Formula & Symmetry & Functional & Remark & Formation energy [eV per atom] \\
\hline
Hf5CPN3 & Cm & GGA-PBE & - & -1.35 \\
Ac4O4Br3Cl & I4mm & GGA-PBEsol & - & -3.14 \\
Cd2HfSiO6 & Cm & GGA-PBEsol & - & -2.20 \\
ZrTiSi2 & Pmc2_1 & PET-OMat-S (machine-learned potential) & - & -0.82 \\
InGaSSe & R3m & r²SCAN+D4 & doubtful: it includes the strain energy of another functional's geometry & -0.70 \\
MgZn2S2Se & P3m1 & GGA-PBEsol & - & -0.95 \\
AuAg9InBi & Amm2 & rSCAN & doubtful: it includes the strain energy of another functional's geometry & 0.01 \\
W2HfTiO8 & Cmm2 & GGA-PBE & - & -2.46 \\
YScAl2O6 & R32 & r²SCAN & - & -3.54 \\
Ga5Al3N3Sb3As2 & P3m1 & PBE+D2 & doubtful: it includes the strain energy of another functional's geometry & -0.06 \\
Cd4ZnSeS4 & Cm & GGA-PBEsol & - & -0.65 \\
Mn2Fe3 & Fmmm & RPBE & doubtful: it includes the strain energy of another functional's geometry & 0.16 \\
Sb4S3Te3 & Cm & revPBE+D3 & doubtful: it includes the strain energy of another functional's geometry & -0.18 \\
TiBiFeRuO6 & R3 & GGA-PBEsol & - & -1.56 \\
Ga4Sb2AsP & P-42m & PET-OMat-S (machine-learned potential) & - & -0.21 \\
SnPbGe2 & R3m & PBE+D3(BJ) & doubtful: it includes the strain energy of another functional's geometry & 0.18 \\
BaSrO2 & P4/mmm & GGA-PBEsol & - & -2.64 \\
HfZrTaSe6 & Cm & PBE+D3(BJ) & - & -1.14 \\
NbWS2Se2 & P-6m2 & PBE+D3(BJ) & - & -0.85 \\
TiAl3O6 & R3 & GGA-PBEsol & - & -2.98 \\
Ta2Mo2S7Te & Cm & PBE+D3(BJ) & - & -0.97 \\
GeIn2Te4 & R-3m & DFT-LDA & doubtful: it includes the strain energy of another functional's geometry & -0.19 \\
CoCuAl3 & P3m1 & optB86b-vdW & doubtful: it includes the strain energy of another functional's geometry & -0.41 \\
SrPbZrTiO6 & Pmm2 & MACE-MPA-0 (machine-learned potential) & - & -2.93 \\